Calculated properties

crystal; symmetry; method; remark; result
FeCo4Al3; P4/mmm; r2SCAN; metallic, and in good metals electrons carry most of the heat; "B/G ratio 1.50; vl 7.30 km s⁻¹; transverse wave speed cT 4.33 km s⁻¹; average sound velocity 4.80 km s⁻¹; Debye temperature TD 635 K; minimum lattice thermal conductivity 1.8 W/(m·K)"
Ti2FeRh; Fm-3m; r2SCAN; -; "CIE L* 80; CIELAB red-green coordinate a* -1; b* 7; C* value in CIELAB color space 7"
Rb2Cu2PaSe4; C2/m; r²SCAN+rVV10; -; "closest Cu–Se contact distance 2.46 Å; closest Pa–Se contact distance 2.85 Å; closest Rb–Se contact distance 3.38 Å"
NbFeSi; Pnma; r2SCAN; -; ρλ along the worst axis 21.8 ×10⁻¹⁶ Ω m²